DFT results

formula	symmetry	case	functional	remark	result
W₃HfN₂	P4mm	point defect Bi_W (site 3 of 3), 8.33% Bi	DFT-PBEsol	-	density of states within about 0.4 eV of the Fermi level 0.333 states/eV per atom
Zn₂Cu₂Ca₃P₄	P3̄m1	point defect Si_P (3-fold site), 1 in 12	DFT-PBEsol	-	substitution energy 1.45 eV
Al₅NiCo₄	P4/mmm	-	DFT-HSE06	doubtful: it includes the strain energy of another functional's geometry	formation energy -0.49 eV/atom
L12 NiFe₃(111) surface	-	8.0 Å film	DFT-PBEsol	-	magnetic moment 2.09 μB/atom
TiOBr	Pmmn	-	TM	-	density of states within about 0.4 eV of the Fermi level 0.525 states/eV per atom
BiZnCu	F4̄3m	-	PET-OMat-S (machine-learned potential)	-	volume 20.9 Å³/atom
tetragonal zircon VBiO₄	I4₁/amd	point defect W_V, 25% W	mTASK	-	computed widest gap near the Fermi level 2.881 eV; computed gap between filled and empty levels 0.000 eV
LiMnF4	P21/c	(001) surface, 13.1 Å film	DFT-PBEsol	-	largest spin moment on one atom 3.327 μB
Hg₂Cd₂STe₃	Pmm2	point defect Hᵢ⁰, 32-atom cell, from the pure elements	SOGGA	doubtful: it includes the strain energy of another functional's geometry	formation energy 0.53 eV
FeGa4Al	I4/mcm	In substituting for Al, 1 in 4	DFT-HSE06	-	density of states within about 0.4 eV of the Fermi level 0.308 states/eV per atom
Cu2SnCl6	R3	Pb substituting for Cu (site 2 of 2), 1 in 8	r2SCAN+D3(BJ)	-	lattice constant a 6.439 Å; lattice constant c 18.33 Å; mean distance from the doped site to its 3 nearest neighbours 2.848 Å; change in volume per atom 6.600 %
BaGa	R-3m	neutral Ba interstitial, 28-atom cell, Ba-rich	MS0	doubtful: it includes the strain energy of another functional's geometry	formation energy 1.61 eV
Ti₂NAs	P6₃/mmc	point defect Pb_Ti, 1 in 16	DFT-r2SCAN	-	density of states within about 0.4 eV of the Fermi level 0.425 states/eV per atom
Rh₃ZrY₂(101̄0) surface	P3̄m1	4.1 Å film	DFT-PBEsol	-	density of states within about 0.2 eV of the Fermi level 1.014 states/eV per atom
GaIn₅P₂Sb₄	P1	point defect Sn_In (site 3 of 5), 1 in 10	r2SCAN+SOC	doubtful: it includes the strain energy of another functional's geometry	substitution energy 0.93 eV
Sn₂MgCa₂BaO₈	P3̄	-	DFT (LDA)	doubtful: it includes the strain energy of another functional's geometry	formation energy -2.69 eV/atom
Sr4Au5Ge3	Cm	neutral Au vacancy (site 1 of 5), 36-atom cell	DFT-r2SCAN	doubtful: the average over energy may be far from the value at the Fermi level itself, and can even change the other way	density of states within about 0.4 eV of the Fermi level 0.279 states/eV per atom
Rh₃Mg₂Si	Cmmm	point defect v_Mg⁰ (next to 4 Mg, 8 Rh and 2 Si), 36-atom cell, from the pure elements	DFT-r2SCAN	-	formation energy 2.98 eV
CoCr₂(110) surface	I4/mmm	8.5 Å film	DFT-PBEsol	-	surface energy 3.66 J/m2
Al₆CuNi₂Rh₃	C2/m	point defect Ag_Rh (site 1 of 2), 1 in 9	OFR2	doubtful: it includes the strain energy of another functional's geometry	substitution energy 2.24 eV
Al₂In₂NP₃(112̄0) surface	P3m1	7.7 Å film	r2SCAN+D4	-	ionization potential 5.62 eV
CdI2-type SiS2	P-3m1	Cd substituting for Si, 1 in 9	r2SCAN+rVV10	-	lattice constant a 3.315 Å; lattice constant c 5.914 Å; mean distance from the doped site to its 6 nearest neighbours 2.532 Å; change in volume per atom 2.455 %
Ga₅AlAgSr	P4mm	-	PET-OMAD-S (machine-learned potential)	-	highest zone-centre vibration of the computed cell 308.2 cm⁻¹
Al₂In₃As₄Sb(100) surface	Imm2	8.5 Å film	DFT-HSE06	-	computed band gap 1.53 eV
Y2AsSb	-	(11-20) film, about 8 Å thick (on the ordered crystal's own axes), with La for the outermost Y	DFT-HSE06	-	computed band gap 0.00 eV
MoTa₂ZrS₈	Pmm2	-	r2SCAN+rVV10	-	density of states within about 0.4 eV of the Fermi level 0.355 states/eV per atom; spin polarisation near the Fermi level 17.36 %; largest spin moment on one atom 0.336 μB
LaLuW3O12	Cc	-	DFT-PBEsol	-	electron effective mass 2.26 m_e
AlGa₃Ba	-	(100) thin film, about 11 Å thick	DFT-r2SCAN	-	work function 3.57 eV
Ba4SnP	P4/mmm	(101) surface, 4.6 Å film	r2SCAN+SOC	doubtful: it includes the strain energy of another functional's geometry	surface energy 0.37 J/m2
AuCs₅O₂Se	P4/mmm	point defect v_Se⁰, 36-atom cell, from the pure elements	DFT-HSE06	doubtful: it includes the strain energy of another functional's geometry	formation energy 4.01 eV
PtRu₃GeSi₃	-	(110) thin film, about 11 Å thick, with Pb for the outermost Si	DFT-PBEsol	doubtful	density of states within about 0.2 eV of the Fermi level 0.383 states/eV per atom
Al₃CuY₂	P6₃/mmc	-	DFT-HSE06	doubtful: it includes the strain energy of another functional's geometry	formation energy -0.51 eV/atom